Au (No. 225), N trapped at a vacancy by r²SCAN+rVV10 on rescaled r²SCAN geometries (remark: not checked against measurements) -> log10 of the vacancy concentration per host atom required to trap 50% of the N at 100 °C -3.6, log10 of the vacancy concentration per host atom required to trap 50% of the N at 400 °C -2.4, log10 of the vacancy concentration per host atom required to trap 50% of the N at 800 °C -1.8
NbAl3 (No. 139), N trapped at a vacancy of Al, minimum-energy site among the crystallographically distinct Al positions by r²SCAN+rVV10 on rescaled r²SCAN geometries (remark: not checked against measurements) -> log10 of the vacancy concentration per host atom required to trap 50% of the N at 100 °C -19.3, log10 of the vacancy concentration per host atom required to trap 50% of the N at 400 °C -11.1, log10 of the vacancy concentration per host atom required to trap 50% of the N at 800 °C -7.3
Ti2AlC (No. 194), N trapped at a vacancy of C by PBEsol on rescaled r²SCAN geometries (remark: not checked against measurements) -> log10 of the vacancy concentration per host atom required to trap 50% of the N at 100 °C -55.4, log10 of the vacancy concentration per host atom required to trap 50% of the N at 400 °C -31.0, log10 of the vacancy concentration per host atom required to trap 50% of the N at 800 °C -19.6
VSi2 (No. 180), N trapped at a vacancy of V by PBEsol on rescaled r²SCAN geometries (remark: not checked against measurements) -> log10 of the vacancy concentration per host atom required to trap 50% of the N at 100 °C -11.9, log10 of the vacancy concentration per host atom required to trap 50% of the N at 400 °C -7.1, log10 of the vacancy concentration per host atom required to trap 50% of the N at 800 °C -4.9